According to r2SCAN, from the optical spectrum, VMo2Re (Immm, no. 71) has a free-carrier plasma frequency ω_p of 7.16 eV.
According to GW (G0W0@r2SCAN), AlSe (R3m, no. 160) (start: r²SCAN) has a theoretical energy band gap of 2.5 eV.
According to r²SCAN, Ba4Ga3Si (Amm2, no. 38) (spin-orbit: if heavy) has a r2SCAN resistivity of a square wire of width 8 nm at 300 K, including any spin-orbit correction of 267.9 μΩ cm.
At the r²SCAN level, In3Te4 (C2/m, no. 12) shows a magnetic moment per atom of 0.0 Bohr magnetons per atom.
According to r²SCAN, the (012) surface of Sc3Cu (Pnma) has a surface formation energy of 1.6 J/m^2.
At the Boltzmann equation in r2SCAN+rVV10 level, Al4(P2S6)3 (C2) shows a Wigner coherence term as a fraction of the total lattice thermal conductivity at 300 K (r2SCAN, Boltzmann transport) of 4.37 %, a r2SCAN Boltzmann-transport lattice thermal conductivity anisotropy (highest/lowest direction) at 300 K of 4.02, a smallest eigenvalue of the κ_L tensor at 300 K (r2SCAN-BTE) of 1.97 W/(m·K), a mean relative phonon linewidth at 300 K (BTE, r2SCAN) of 1.36 % and a mean phonon thermal conductivity κ_ph at 300 K calculated using r2SCAN with van der Waals corrections of 5.93 W/(m·K).
According to r2SCAN's bands fitted to HSE06's (with spin-orbit coupling), Cd5OS4 (I-4m2, no. 119) has a band gap used in the calculation (HSE06 with spin-orbit coupling) of 1.79 eV.
At the r2SCAN+U level, Zn3Cr3O8 (R-3m, no. 166) shows a max. atomic moment of 2.29 μB.
At the Boltzmann equation in r2SCAN, with Hg's mass set to 112.4 level, Cu2HgSnSeS3 (Cm) (temperature: 300, mass of: Hg, mass: 112.4) shows a r²SCAN BTE mode-averaged phonon linewidth normalized by frequency at 300 K with mass substitution on one element of 3.94 %, a share of κ_lat due to interband phonon tunnelling at 300 K (r2SCAN, Boltzmann equation, mass substitution on one element) of 4.08 %, a r2SCAN BTE 4ph share of heat-carrying phonon scattering at T = 300 K with mass substitution on one element of 28.5 % and a mean free path above which phonons carry half of the heat at 300 K (Boltzmann transport equation, r²SCAN, altered mass for one element) of 99.6 nm.
Experimentally, SiSe2 (phase not stated) has a band gap of 2.4 eV. At the HISS level, SiSe2 (P2_1/c, no. 14) shows a band gap calculated with HISS of 3.53 eV and a theoretical HISS minimum direct gap minus fundamental gap of 0.00 eV.
At the r²SCAN level, AcBi (Fm-3m, no. 225) (temperature: 300) (remark: without scattering by electrons; metallic, and in good metals electrons carry most of the heat; the lattice part leaves out scattering by electrons, so may be too high) shows a largest eigenvalue of κ_lat (r2SCAN, phonon BTE, T = 300 K) of 11.70 W/(m·K), an average lattice thermal conductivity κ_L at 300 K without isotope scattering (Boltzmann transport equation, r2SCAN) of 11.70 W/(m·K), a BTE-calculated LTC along the a axis at 300 K using r2SCAN of 11.70 W/(m·K), a κ_ph(300 K) parallel to b from the Peierls–Boltzmann equation at the r²SCAN level of 11.70 W/(m·K) and a lattice thermal conductivity κ_L in the c direction at 300 K from the phonon BTE with the r2SCAN functional of 11.70 W/(m·K).
At the r2SCAN+rVV10 level, Sr5Bi2O2 (P4/mmm, no. 123) shows an atomic volume of 29 A^3/atom.
At the r2SCAN, from the optical spectrum level, ZrCoH3 (Cmcm) (wavelength: 633, thickness: 10) shows a free-carrier plasma frequency ω_p of 2.04 eV.
At the perturbation theory (r2SCAN) level, Y2ScN3 (P-3m1, no. 164) (temperature: 300, bands: hse06, carriers: electrons, doping: 19) shows a clamped-ion permittivity ε_∞ used for AMSET transport calculations of 9.9.
At the r²SCAN level, Hf2S3 (C2/m, no. 12) shows a K_0 of 91 GPa.
At the a learned potential, harmonic, on a structure that the potential relaxed and DFT didn't level, ordered Hf0.5Zr2.5Zn2 (P4/mmm, no. 123) shows a lowest zone-center optical phonon frequency (MLIP, imaginary shown as negative) of 56 1/cm, a ML-potential frequency of the top Gamma-point phonon excluding the LO shift of 193 1/cm, a lowest cell-doubling zone-boundary phonon frequency (MLIP, imaginary modes shown as negative) of 29 1/cm, a frequency of the most unstable phonon mode with a machine-learned interatomic potential (negative, or 0 if all modes are stable) of 0 1/cm, a highest phonon frequency from a machine-learned interatomic potential of 252 1/cm and an average phonon frequency from a machine-learning interatomic potential of 144 1/cm.